Calculated properties

SOGGA gives W₂MoPt (#123) a mean atomic volume of 15.2 Å³/atom.
DD-r²SCANH gives ScInN₂ (#12) a calculated band gap of 2.54 eV.